First-principles data

[r²SCAN] Ga₄ZnMnO₈ (space group F4̄3m, #216), -2% biaxial strain in the (111) plane: largest local magnetic moment (spin contribution) = 4.445 μB, energy difference ΔE with respect to the unstrained lattice = 10.13 meV/atom, mean in-plane normal stress in the tension-positive convention = -7.691 GPa